Calculated properties

Task: estimate the r2SCAN+rVV10 result for Cmcm NiB(010) on Pca21 ZrO2(110).
Answer: shortest film–substrate distance 1.94 Å and interface dipole potential 1.35 eV